Computed values

formula	space group	theory	result
InBi2	P21/m	r2SCAN+rVV10	spectral extent of optical hyperbolicity 0.00 eV; average interband ε₂ between 800 and 2500 nm 47
BiSb2As	R3m	r2SCAN+rVV10	E_form 0.1 eV atom⁻¹
Ba₂NpTiS₆	Fm3̄m	r2SCAN+rVV10	magnetization 0.14 T
Mg₂Rh₂AgZn₅	P4/mbm	r²SCAN	reflectance dip wavelength 440 nm; reflectivity at the bottom of the spectral dip 46 %
Ti₃MnRh₂Ga₃	P6̄2m	r²SCAN	average interband ε₂ between 800 and 2500 nm 20
Sc₂ZnAl₅	Pbam	r²SCAN	imaginary dielectric function ε_2 (interband only) at 0.5 eV 23; imaginary dielectric function ε_2 (interband only) at 0.75 eV 14; imaginary dielectric function ε_2 (interband only) at 1 eV 15; imaginary dielectric function ε_2 (interband only) at 1.25 eV 18; imaginary dielectric function ε_2 (interband only) at 1.5 eV 21; imaginary dielectric function ε_2 (interband only) at 2 eV 32
Tl₂MgNpSe₄	P2/m	HSE	theoretical band-gap energy 1.3 eV
V₆AuGe	Pm3̄	r²SCAN	cell volume per atom 14 Å^3/atom
pyrochlore Dy₂Tc₂O₇	-	r²SCAN	shear modulus μ 103 GPa; Young's modulus 265 GPa; Poisson's ratio ν 0.29; calculated density 7.90 g/cm³; bulk modulus of elasticity 207 GPa; elastic anisotropy index Aᵁ 0.01
SrHfBi₂	R3̄m	r2SCAN+rVV10	average interband ε₂ between 800 and 2500 nm 17
C28H24CoN4O10	P-1	r2SCAN+rVV10	in-plane conduction-band effective mass 3.1 m0; conduction-band density-of-states effective mass 6.5 m0; conduction-band effective DOS at 300 K 4.2e+20 cm^-3; energy distance to the next-lowest conduction band with the same spin orientation 0.00 eV; density-of-states mass m_d* for holes 14 m0; hole effective density of states (Nv) at 300 K 1.3e+21 cm^-3
Bi₂CoRhO₆	P2₁/c	r2SCAN+U	magnetic moment 0.2 μ_B/atom